Within mBJ, Pb3Nb2O8 (space group R-3m, rhombohedral) is found to have a directionally averaged hole effective mass (harmonic mean) of 1.141 m0.
C9H6FNO3Se (space group P-1) was studied in HSE12s (remark: doubtful), where its directionally averaged hole effective mass (harmonic mean) equals 3.247 m0.